First-principles data

- bare Ru(0001) versus dried amorphous SiO2, with strained, exposed Si and 1.4 free OH per nm², initial uptake of tricarbonyl(trimethylenemethane)ruthenium after the inhibitor aniline (100 Pa; a full layer wherever it stays), 10 Pa precursor partial pressure: transition-state theory on optB88-vdW//r2SCAN+rVV10 (no better than guessing on published processes) (remark: r2SCAN+rVV10 missed its lab check on sticking probabilities; first steps on ideal surfaces, not a film's selectivity; one patch of a glass that a learned potential made; the limits are for a further step that takes 1 s or no time; the slab has a lower form; this approach missed its lab check on selectivity; uptake on Ru(0001) may be too high; uptake on dried SiO2 may be too high) lower limit of log10 of the uptake rate on Ru(0001) over that on dried SiO2 (250 °C) 8.7, lower limit of log10 of the uptake rate on Ru(0001) over that on dried SiO2 (350 °C) 5.0, upper limit of log10 of the uptake rate on Ru(0001) over that on dried SiO2 (250 °C) 11.4, upper limit of log10 of the uptake rate on Ru(0001) over that on dried SiO2 (350 °C) 10.1